First-principles data

Au1 B5 Hf2 Mg1 Na1 [P$\bar{3}$m1] by r2SCAN => density 8.61 g/cm³, cohesive energy 5.69 eV/atom, states at Fermi level 0.135 per eV per atom
strontium iron titanium oxide Sr$_{2}$FeTiO$_{6}$ [I4/m], (211) facet by r2SCAN => surface energy 1.01 J/m2
chalcopyrite ZnSnP2 [I-42d] by r²SCAN+rVV10 => shear modulus 44 GPa, Young's modulus 110 GPa
Hf3Pd3Sb4 [I-43d] by HSE06 => theoretical band gap 0.97 eV